Calculated properties

With HSE06 hybrid DFT, we obtain for tetragonal NbO₄Si [I4₁/amd] a maximum absolute site-projected moment within Nb spheres of 0.56 μ_B.
With HSE06 hybrid DFT, we obtain for monoclinic Cu₃F₁₂K₂Rh [C2] a maximum absolute site-projected moment within Cu spheres of 0.84 μ_B and a maximum absolute site-projected moment within Rh spheres of 0.61 μ_B.
Calculations on triclinic CuH₈C₁₀O₄F₆ [P-1] with HSE06 hybrid DFT yield a maximum absolute site-projected moment within Cu spheres of 0.73 μ_B.
Calculations on Cs2UOBr5 [I4mm] with HSE06 hybrid DFT yield a maximum absolute site-projected moment within U spheres of 0.78 μ_B.
With HSE06 hybrid DFT, we obtain for trigonal Br₄Cl₃STi₃ [P3] a maximum absolute site-projected moment within Ti spheres of 0.81 μ_B.
With HSE06 hybrid DFT, we obtain for orthorhombic Cl₄CoNO₃Rb₃ [Pnma] a maximum absolute site-projected moment within Co spheres of 2.59 μ_B.
Calculations on triclinic C₁₄H₈Br₂N₂O₂Re [P-1] with HSE06 hybrid DFT yield a maximum absolute site-projected moment within Re spheres of 0.34 μ_B.
With HSE06 hybrid DFT, we obtain for tetragonal F₈NaSrZn₂ [I-4] a maximum absolute site-projected moment within Zn spheres of 0.15 μ_B and a maximum absolute site-projected moment within F spheres of 0.12 μ_B.